{"formula": "H-terminated Ge(111) (one H per surface Ge atom)", "case": "etch step (*Ge)SiHCl2 + H2O(g) → *GeH + SiHCl2(OH)(g) (H2O breaking the last Si-Ge back bond), 1.25 nm² cell", "xc": "r²SCAN+rVV10", "Si-O distance at the transition state (a bond that the reaction forms) [Å]": 1.79, "Ge-H distance at the transition state (a bond that the reaction forms) [Å]": 2.13, "scissile O–H bond length in the transition structure [angstrom]": 1.04, "scissile Si–Ge bond length in the transition structure [angstrom]": 3.02, "ν_imag(TS) (lower bound) [cm⁻¹]": 216}
{"formula": "α-cristobalite SiO2(101) at a hydroxyl coverage of 4.9 nm⁻² (one OH per silanol Si)", "case": "reaction O-Si(SiCl3)Cl2* + glycol → O-Si(SiCl3)Cl(OCH2CH2OH)* + HCl (co-reactant's ligand exchange; following O-H* + Si2Cl6 → O-Si(SiCl3)Cl2* + HCl; the grafted Si is bonded to one O of the surface; SiCl3 = trichlorosilyl), 1.63 nm² cell", "xc": "r²SCAN+rVV10", "TS bond length of the new Si-O bond [angstrom]": 1.72, "TS bond length of the new H-O bond [angstrom]": 1.23, "TS bond length of the new H-Cl bond [angstrom]": 1.91, "transition-state O-H bond length, shorter of the two bonds broken [angstrom]": 1.02, "transition-state O-H bond length, longer of the two bonds broken [angstrom]": 1.17, "TS bond length of the scissile Si-Cl bond [angstrom]": 3.29}